Simulation summary

crystal  system  method  remark  result
a-InGaZnO$_{4}$ (low density, 4.75 g/cc)  Zn atom (bonded to 4 O; 3.14 Å from the defect) at an O vacancy (charge +2; the missing O was bonded to 1 In, 1 Ga and 2 Zn; nearest metals Zn at 2.0 Å, Ga at 2.1 Å, Zn at 2.1 Å, In at 2.9 Å and Zn at 3.1 Å)  r2SCAN  such values missed their lab check; a learned potential made the glass  C_Q(⁶⁷Zn) 31.1 MHz; asymmetry η$_{Q}$ of the quadrupole coupling tensor 0.85
amorphous In-Ga-Zn oxide (In:Ga:Zn = 2:1:1)  Zn atom (bonded to 3 O; to 4 O without the defect; 1.79 Å from the defect) at an O vacancy (charge 0; the missing O was bonded to 3 In and 1 Zn; nearest metals Zn at 1.8 Å, In at 1.9 Å, In at 2.1 Å, In at 2.2 Å and In at 3.6 Å)  LAK on r2SCAN geometries  such values missed their lab check; a learned potential made the glass; includes a lasting rearrangement of the glass  C_Q(⁶⁷Zn) -18.5 MHz
amorphous InGaZnO_x (In/Ga/Zn molar ratio 3/1/2)  Zn atom (bonded to 5 O; 3.42 Å from the defect) at an O vacancy holding one H (charge -1; as H on metal; the missing O was bonded to 2 In and 1 Ga; nearest metals In at 2.0 Å, In at 2.3 Å, Ga at 2.4 Å, Ga at 3.0 Å and Zn at 3.5 Å)  LAK on r2SCAN geometries  such values missed their lab check; a learned potential made the glass; metals trap two of the electrons, and in HSE06 such forms are almost never as stable as charge +1  C_Q(⁶⁷Zn) 28.4 MHz
amorphous Ga-Zn oxide (Ga:Zn = 1:5)  Zn atom (with a share of the trapped electrons; neighbours O at 1.96 and 2.05 Å; nearest metal Zn at 2.41 Å; 4.02 Å from the defect) at interstitial H (charge -1; as a hydroxyl; nearest metals Zn at 2.4 Å, Zn at 2.4 Å, Zn at 2.6 Å, Zn at 2.6 Å and Zn at 2.7 Å)  r2SCAN  such values missed their lab check; a learned potential made the glass; metals trap two of the electrons, and in HSE06 such forms are almost never as stable as charge +1; includes a lasting rearrangement of the glass; the sign means little, as η is near 1  C_Q(⁶⁷Zn) 38.8 MHz; asymmetry η$_{Q}$ of the quadrupole coupling tensor 0.87
amorphous InGaZnO_x (In/Ga/Zn molar ratio 1/3/2)  Zn atom (bonded to 4 O; 3.96 Å from the defect) at interstitial H (charge -1; as H on metal; nearest metals Ga at 1.6 Å, Zn at 1.8 Å, Ga at 3.0 Å, Ga at 3.3 Å and Zn at 3.4 Å)  HSE06 on r2SCAN geometries  such values missed their lab check; a learned potential made the glass; usually not the lowest form at this charge  C_Q(⁶⁷Zn) 51.4 MHz
a-InZnO (In:Zn = 1:5)  Zn atom (bonded to 5 O; 3.31 Å from the defect) at interstitial H (charge -1; as H on metal; nearest metals Zn at 1.6 Å, Zn at 1.7 Å, Zn at 2.4 Å, Zn at 2.6 Å and Zn at 3.1 Å)  r2SCAN  such values missed their lab check; a learned potential made the glass; usually not the lowest form at this charge  C_Q(⁶⁷Zn) 22.3 MHz; asymmetry η$_{Q}$ of the quadrupole coupling tensor 0.51
amorphous In-Zn oxide (In:Zn = 5:1)  Zn atom (bonded to 4 O at 1.88 to 2.14 Å), defect-free, quenched sample 2  r2SCAN with semicore states  such values missed their lab check; a learned potential made the glass; the sign means little, as η is near 1  C_Q(⁶⁷Zn) -23.8 MHz
amorphous In-Ga-Zn oxide (In:Ga:Zn = 5:1:6)  Zn atom (bonded to 4 O; 2.91 Å from the defect) at an O vacancy holding one H (charge -1; as H on metal; the missing O was bonded to 1 In, 1 Ga and 2 Zn; nearest metals Zn at 2.0 Å, In at 2.1 Å, Zn at 2.3 Å, Ga at 2.4 Å and Zn at 2.9 Å)  HSE06 on r2SCAN geometries  such values missed their lab check; a learned potential made the glass; it may ionize in a larger cell; metals trap two of the electrons, and in HSE06 such forms are almost never as stable as charge +1; the sign means little, as η is near 1  C_Q(⁶⁷Zn) 21.4 MHz